Calculated properties

Task: estimate the HISS result for ordered InBr0.5Cl0.5 [Pmmm, no. 47] (3/3 superlattice).
Answer: theoretical energy gap 1.99 eV

Q: What does DFT-HSE06 give for ordered Y2CSe0.5S0.5 [R3m, no. 160] (2/2 superlattice)?
A: The theoretical energy gap is 0.98 eV.

Q: What does DFT (LDA) give for SnPbO2 [P21/m] (4 + 4 superlattice) (remark: doubtful: the gap is so narrow that the bands may be crossed or inverted)?
A: The theoretical energy gap is 0.02 eV.

Q: What does HISS give for Nb3TaTiMo2 [R3m] (1 + 1 superlattice)?
A: The theoretical energy gap is 0.00 eV.

Task: estimate the DFT-PBEsol result for Sr2BiBr [R-3m].
Answer: theoretical energy gap 0.53 eV

Q: What does TASK give for a 2D sheet of Ca2In2S5 (bilayer, 180° twist, S on top of S)?
A: The theoretical energy gap is 2.13 eV.

Task: estimate the DFT-HSE06 result for NaTiS2 [P-3m1].
Answer: theoretical energy gap 0.00 eV

Q: What does r2SCAN+rVV10 give for a 2D sheet of TaNbCSe2 (two monolayers stacked with a 180° twist, selenium above niobium)?
A: The theoretical energy gap is 0.00 eV.

Task: estimate the DFT-HSE06 result for Ti2C [P-3m1].
Answer: theoretical energy gap 0.00 eV

Task: estimate the HISS+SOC result for Rh2PtTi4 [R-3m, no. 166].
Answer: theoretical energy gap 0.00 eV

Q: What does LDA (VWN) give for ZrPdGa [P63/mmc, no. 194]?
A: The theoretical energy gap is 0.00 eV.

Task: estimate the DFT-HSE06 result for Rb2AgAuC4 [P-4m2, no. 115] (2/2 superlattice).
Answer: theoretical energy gap 3.34 eV

Task: estimate the r2SCAN+rVV10 result for TiNiPt2AlGa [Pmm2] (1 + 1 superlattice).
Answer: theoretical energy gap 0.00 eV

Task: estimate the B1WC result for ordered Ba0.5Sr0.5O [P-3m1, no. 164] (2/2 superlattice).
Answer: theoretical energy gap 3.94 eV

Q: What does DFT-HSE06 give for Rb2ZrI6 [Fm-3m, no. 225]?
A: The theoretical energy gap is 2.70 eV.

Q: What does HISS give for Cs2NiRhS4 [P2/m, no. 10] (3/3 superlattice)?
A: The theoretical energy gap is 0.00 eV.

Q: What does HLE17 give for a 2D sheet of GeP (two monolayers in the same orientation, phosphorus above germanium)?
A: The theoretical energy gap is 1.05 eV.

Task: estimate the rev-vdW-DF2 result for MnNiS2 [P-4m2, no. 115].
Answer: theoretical energy gap 0.00 eV

Task: estimate the DFT-PBEsol result for MnIr2Co [P4/mmm, no. 123].
Answer: theoretical energy gap 0.00 eV

Task: estimate the DFT-r2SCAN result for ordered NaCuBr0.5Cl0.5I [P3m1, no. 156] (1/1 superlattice).
Answer: theoretical energy gap 1.74 eV

Task: estimate the DFT (LDA) result for Hf2Rh3 [I4/mmm].
Answer: theoretical energy gap 0.00 eV

Task: estimate the DFT-HSE06 result for HfCo4Zn [F-43m, no. 216].
Answer: theoretical energy gap 0.00 eV

Task: estimate the HSE06+D3 result for a 2D sheet of CaMgSbI.
Answer: theoretical energy gap 2.10 eV

Task: estimate the DFT-HSE06 result for MgCuAgSnTe4 [P2, no. 3] (2/2 superlattice).
Answer: theoretical energy gap 0.00 eV